Task: estimate the r²SCAN on r²SCAN+rVV10 geometries result for reacted HCOOH (split into CHO2 (on Zn) and H (on O)) on bare wurtzite ZnO(10-10) surface (surface coverage 0.75 nm⁻²) (remark: other products may be lower).
Answer: vacuum level (VL) shift due to the adsorbate, referenced to the adsorbate-free surface -0.18 eV

Task: estimate the RPBE on rescaled r²SCAN geometries result for a freestanding 1.86-nm-thick (110)-oriented thin film of RuSi (Pm-3m, no. 221) (9-layer slab) (remark: this method missed its lab check on elements' work functions).
Answer: workfunction ϕ 4.80 eV

Task: estimate the ωB97M-V/SMD//B3LYP-D4 result for the aqueous cleavage of the Si-O bond of Si(CH3)2(OH)-OSi(OH)3 (a cluster model of a low-k organosilicate) by HF with H3O⁺ (3 further explicit waters, etchant at 1 mol/L, its parts already together, direct path with no adduct) (remark: this method missed its lab check).
Answer: log₁₀(k_TST/s⁻¹) per bond (25 °C, [preassociated etchant] = 1 M) 0.3

Q: What does BEEF-vdW on rescaled rev-vdW-DF2 geometries give for subsurface interstitial F under the stepped Rh(211) surface (1.4 F atoms/nm², most stable site 2.15 to 4.3 Å deep) (remark: the same calculation in rev-vdW-DF2 missed its lab check on pure metals; metastable, as a structure with a displaced host atom lies lower)?
A: The fluorine incorporation energy for μ_F = E(HF) − ½ E(H2) (gas-phase references, negative if exothermic) is 4.82 eV and the energy relative to the F adatom is 5.28 eV.

Task: estimate the r²SCAN-D4/SMD//B3LYP-D4 result for the aqueous cleavage of the Si-C bond of Si(OH)2F-CH3 (a cluster model of a low-k organosilicate) by NH2O⁻ (3 further explicit waters, etchant at 1 mol/L, associative path) (remark: this method missed its lab check).
Answer: Gibbs free energy of the reactant complex relative to the separated reactants at 25 °C -32.1 kJ/mol, Gibbs free energy change at 25 °C from the separated reactants to transition state 1 (Si-O bond-forming step) 7.3 kJ/mol, Gibbs free energy of the first intermediate (adduct) relative to the separated reactants at 25 °C -10.8 kJ/mol, Gibbs energy change from the separated reactants to transition state 2 (formation of the Si–O bond accompanied by hydrogen transfer) at 25 °C 64.9 kJ/mol, G_rel of intermediate 2 (adduct, 25 °C, reference: reactants at infinite separation) 56.3 kJ/mol and free-energy level of the third transition state relative to the separated reactants, Si-C bond scission with H transfer, 25 °C 106.3 kJ/mol

Q: What does PBEsol on HSE06 geometries give for the Si-Ti pair (Si_Zr–Ti_Zr) in m-ZrO2 (charge -1, spin 1/2, about C1 symmetry, nucleus: O with 1 Ti at 2.06 Å and 3 Zr at 2.18 to 2.31 Å, 2.06 Å from the atom with the most spin)?
A: The ¹⁷O Fermi contact term is 3.23 MHz, the anisotropic ¹⁷O hyperfine coupling constant b (A∥ = a + 2b) is -1.23 MHz, the e²qQ/h for ¹⁷O is -0.88 MHz and the atomic spin population (Voronoi partitioning) is 0.009 electrons.

Task: estimate the DD-r²SCAN result for Hg on the Ge site in rutile GeO2 (P42/mnm, no. 136) (μ_tot(q = +2) = 0 μB, μ_tot(q = +1) = 1 μB) (remark: such barriers missed their lab check, and real ones can be far lower).
Answer: classical h⁺ capture barrier (CCD curve crossing, q_initial = +1) 0.05 eV and Marcus barrier for hole capture in charge state +1 0.05 eV

Task: estimate the HSE06 on r²SCAN+rVV10 geometries result for Pca2₁ ZrO2 with 12.5% Sc on cation sites, compensated by vacancies on 3.12% of O sites (-2% biaxially strained (001) film, disorder represented by a single Zr28Sc4O62 SQS, concerted polarization flip along the tetragonal pathway) (remark: the polar phase is strongly distorted).
Answer: calculated bandgap energy (at the transition state) 5.4 eV

Task: estimate the PBEsol on r²SCAN geometries result for Hf migration by the vacancy mechanism in VN (P-6m2) (on V's site, paired with a vacancy of V) (remark: the same calculation in r2SCAN missed its lab check; a structure wasn't relaxed in its final electronic state).
Answer: activation energy of diffusion at a fixed vacancy concentration 2.08 eV

Q: What does r²SCAN give for an O atom (bonded to 1 In and 3 Zn; 3.05 Å from the defect) at an O vacancy holding two H (charge 0; as two H on metals; the missing O was bonded to 4 Zn; nearest metals Zn at 1.8 Å, Zn at 2.1 Å, Zn at 2.4 Å, Zn at 2.8 Å and Ga at 3.4 Å) in amorphous 1:3:6 indium-gallium-zinc oxide (remark: such values missed their lab check; a learned potential made the glass)?
A: The C_Q(¹⁷O) is -1.66 MHz and the electric-field-gradient (EFG) asymmetry η is 0.72.

Q: What does ωB97X-D3(BJ) give for the oxidative addition Pt(CH2CHCH2)2(g) + GeH4(g) → PtH(CH2CHCH2)2(GeH3)(g)?
A: The d(Ge–H) of the broken bond in the product is 2.56 Å, the Mayer bond order (MBO) of the cleaved Ge–H bond in the product is 0.11, the length of the newly formed Pt–Ge bond in the product is 2.41 Å, the Pt-Ge Mayer BO (bond formed, product) is 0.82, the length of the newly formed Pt–H bond in the product is 1.58 Å and the Pt-H Mayer BO (bond formed, product) is 0.79.

Task: estimate the r²SCAN with HSE06 band edges result for a Ru interstitial in rhombohedral BaTiO3 (R3m, no. 160) (μ_i = μ_i(pure element) for every species) (remark: a lower state may be missing; not checked against measurements).
Answer: formation energy for E_F in the middle of the band gap 4.38 eV and preferred defect charge q with the electron chemical potential at mid-gap 3 e

Task: estimate the HSE06 result for a single Ge vacancy in the near-interface region of SiO2 on (001)-oriented Ge (0.8 Å into the Ge from interface 1, at a site bonded to 2 Ge + 2 O, Fermi level at the VBM of Ge, against Ge) (remark: one site in one model; the defect moves or rebonds away from this site; not converged with the cell's size; not checked against measurements).
Answer: formation energy for a defect charge of -3 3.81 eV

Task: estimate the HSE06 on r²SCAN geometries result for an O atom (bonded to 2 In and 2 Zn; to 3 In and 2 Zn without the defect; 2.59 Å from the defect) at interstitial H (charge -1; as H on metal; nearest metals In at 1.9 Å, In at 1.9 Å, In at 2.5 Å, In at 3.1 Å and In at 3.4 Å) in non-crystalline In-Zn oxide of metal composition In:Zn = 2:1 (remark: such values missed their lab check; a learned potential made the glass; the structure isn't a minimum in HSE06; usually not the lowest form at this charge; includes a lasting rearrangement of the glass).
Answer: C_Q(¹⁷O) 3.17 MHz

Q: What does r²SCAN+rVV10 on rescaled r²SCAN geometries give for a S interstitial in TiC (Fm-3m, no. 225) (alternative low-energy site, S kicks out a host C atom and occupies its site, coordinated by 6 Ti and 3 C, 0.03 Å from the nearest ideal C position, with host C displaced off-lattice) (remark: not checked against measurements; the lowest interstitial has a host atom off its site, which may take a high barrier to reach)?
A: The relative energy above the r2SCAN lowest-energy site, where S has 6 Ti nearest neighbors and host C atoms are relaxed off their lattice sites, no ZPE is 0.11 eV.

Task: estimate the r²SCAN+rVV10 result for a C atom (bonded to H and 2 C) of intact adsorbed HfCp(NMe2)3 on adsorbate-free Ir (111) facet (surface coverage 0.98 nm⁻²) (remark: partly dissociated, with a bond stretched by over 18%).
Answer: r(C-H) 1.08 Å, min. C-C bond distance 1.36 Å, largest bonded C–C distance 1.46 Å and z coordinate relative to the highest non-hydrogen atom of the slab without adsorbate 2.9 Å